DFT results

With r2SCAN+rVV10, we obtain for an α-In2Se3-type In2S3 monolayer (at +2% biaxial strain, uniform polarization reversal at fixed lattice, starting with the fourfold metal below and sixfold above, s is the path length over all atoms) (remark: not checked against measurements) an electrostatic potential step ΔV at path length s = 2.17 Å (upper minus lower vacuum) of -0.42 V and an electrostatic potential step ΔV at path length s = 2.47 Å (upper minus lower vacuum) of 0.00 V.